DFT results

## Ba2TiO3(TeO3) (R3)
r²SCAN shifted to the HSE06 gap results
direct absorption onset at α = 1 μm⁻¹: 3.94 eV
theoretical absorption onset relative to the band gap: 0.36 eV
direct absorption onset at α = 10 μm⁻¹: 4.15 eV
589 nm absorption coefficient due to k-conserving transitions: 0.00 per μm
ideal solar conversion efficiency of a 0.5 micron thick PV cell without phonon-assisted absorption: 0.0 %

## AcCrSbO6 (Cc)
r²SCAN+U shifted to the HSE06 gap results
direct absorption onset at α = 1 μm⁻¹: 2.87 eV
theoretical absorption onset relative to the band gap: 0.05 eV
direct absorption onset at α = 10 μm⁻¹: 3.90 eV
589 nm absorption coefficient due to k-conserving transitions: 0.00 per μm
ideal solar conversion efficiency of a 0.5 micron thick PV cell without phonon-assisted absorption: 4.6 %

## LiH2SeI (Pmma)
r²SCAN shifted to the HSE06 gap + spin-orbit coupling results
direct absorption onset at α = 1 μm⁻¹: 4.41 eV
theoretical absorption onset relative to the band gap: 0.32 eV
direct absorption onset at α = 10 μm⁻¹: 4.70 eV
589 nm absorption coefficient due to k-conserving transitions: 0.00 per μm
ideal solar conversion efficiency of a 0.5 micron thick PV cell without phonon-assisted absorption: 0.0 %

## Eu2GeO4(CO3) (P-1)
r²SCAN shifted to the HSE06 gap results
direct absorption onset at α = 1 μm⁻¹: 2.81 eV
theoretical absorption onset relative to the band gap: 0.05 eV
direct absorption onset at α = 10 μm⁻¹: 2.87 eV
589 nm absorption coefficient due to k-conserving transitions: 0.00 per μm
ideal solar conversion efficiency of a 0.5 micron thick PV cell without phonon-assisted absorption: 6.9 %

## Hf2ON2 (Cc)
r²SCAN shifted to the HSE06 gap results
direct absorption onset at α = 1 μm⁻¹: 3.59 eV
theoretical absorption onset relative to the band gap: 0.02 eV
direct absorption onset at α = 10 μm⁻¹: 3.84 eV
589 nm absorption coefficient due to k-conserving transitions: 0.00 per μm
ideal solar conversion efficiency of a 0.5 micron thick PV cell without phonon-assisted absorption: 0.9 %

## NaCHN4·H2O (Pmma)
r²SCAN+rVV10 shifted to the HSE06 gap results
direct absorption onset at α = 1 μm⁻¹: 6.63 eV
theoretical absorption onset relative to the band gap: 0.55 eV
direct absorption onset at α = 10 μm⁻¹: 7.00 eV
589 nm absorption coefficient due to k-conserving transitions: 0.00 per μm
ideal solar conversion efficiency of a 0.5 micron thick PV cell without phonon-assisted absorption: 0.0 %

## RbLiTlF5 (C2/c)
r²SCAN shifted to the HSE06 gap results
direct absorption onset at α = 1 μm⁻¹: 5.71 eV
theoretical absorption onset relative to the band gap: 0.50 eV
direct absorption onset at α = 10 μm⁻¹: 6.10 eV
589 nm absorption coefficient due to k-conserving transitions: 0.00 per μm
ideal solar conversion efficiency of a 0.5 micron thick PV cell without phonon-assisted absorption: 0.0 %

## NaNpO2(CO3) (Pmn21)
r²SCAN shifted to the HSE06 gap results
direct absorption onset at α = 1 μm⁻¹: 4.09 eV
theoretical absorption onset relative to the band gap: 0.11 eV
direct absorption onset at α = 10 μm⁻¹: 7.11 eV
589 nm absorption coefficient due to k-conserving transitions: 0.00 per μm
ideal solar conversion efficiency of a 0.5 micron thick PV cell without phonon-assisted absorption: 0.0 %

## C2H6N6O2 (Cc)
r²SCAN+rVV10 shifted to the HSE06 gap results
direct absorption onset at α = 1 μm⁻¹: 4.13 eV
theoretical absorption onset relative to the band gap: 0.04 eV
direct absorption onset at α = 10 μm⁻¹: 4.18 eV
589 nm absorption coefficient due to k-conserving transitions: 0.00 per μm
ideal solar conversion efficiency of a 0.5 micron thick PV cell without phonon-assisted absorption: 0.0 %

## RbKThCl6 (P-31c)
r²SCAN+rVV10 shifted to the HSE06 gap results
direct absorption onset at α = 1 μm⁻¹: 6.91 eV
theoretical absorption onset relative to the band gap: 0.17 eV
direct absorption onset at α = 10 μm⁻¹: 6.95 eV
589 nm absorption coefficient due to k-conserving transitions: 0.00 per μm
ideal solar conversion efficiency of a 0.5 micron thick PV cell without phonon-assisted absorption: 0.0 %

## Rb5TlCl6 (C2/m)
r²SCAN shifted to the HSE06 gap + spin-orbit coupling results
direct absorption onset at α = 1 μm⁻¹: 5.14 eV
theoretical absorption onset relative to the band gap: 0.00 eV
direct absorption onset at α = 10 μm⁻¹: 5.14 eV
589 nm absorption coefficient due to k-conserving transitions: 0.00 per μm
ideal solar conversion efficiency of a 0.5 micron thick PV cell without phonon-assisted absorption: 0.0 %

## MnP3O9 (P-1)
r²SCAN+U shifted to the HSE06 gap results
direct absorption onset at α = 1 μm⁻¹: 3.51 eV
theoretical absorption onset relative to the band gap: 0.03 eV
direct absorption onset at α = 10 μm⁻¹: 3.55 eV
589 nm absorption coefficient due to k-conserving transitions: 0.00 per μm
ideal solar conversion efficiency of a 0.5 micron thick PV cell without phonon-assisted absorption: 1.2 %

## CsAgH2I4 (I222)
r²SCAN+rVV10 shifted to the HSE06 gap results
direct absorption onset at α = 1 μm⁻¹: 4.18 eV
theoretical absorption onset relative to the band gap: 0.07 eV
direct absorption onset at α = 10 μm⁻¹: 4.48 eV
589 nm absorption coefficient due to k-conserving transitions: 0.00 per μm
ideal solar conversion efficiency of a 0.5 micron thick PV cell without phonon-assisted absorption: 0.0 %

## Li2Y2US6 (C2/m)
r²SCAN shifted to the HSE06 gap results
direct absorption onset at α = 1 μm⁻¹: 2.76 eV
theoretical absorption onset relative to the band gap: 0.04 eV
direct absorption onset at α = 10 μm⁻¹: 4.36 eV
589 nm absorption coefficient due to k-conserving transitions: 0.00 per μm
ideal solar conversion efficiency of a 0.5 micron thick PV cell without phonon-assisted absorption: 5.2 %

## Na2Ca3US6 (C2/m)
r²SCAN shifted to the HSE06 gap results
direct absorption onset at α = 1 μm⁻¹: 3.01 eV
theoretical absorption onset relative to the band gap: 0.22 eV
direct absorption onset at α = 10 μm⁻¹: 4.43 eV
589 nm absorption coefficient due to k-conserving transitions: 0.00 per μm
ideal solar conversion efficiency of a 0.5 micron thick PV cell without phonon-assisted absorption: 2.7 %

## KFeInF6 (C2/c)
r²SCAN+U shifted to the HSE06 gap results
direct absorption onset at α = 1 μm⁻¹: 5.96 eV
theoretical absorption onset relative to the band gap: 3.18 eV
direct absorption onset at α = 10 μm⁻¹: 7.58 eV
589 nm absorption coefficient due to k-conserving transitions: 0.00 per μm
ideal solar conversion efficiency of a 0.5 micron thick PV cell without phonon-assisted absorption: 0.3 %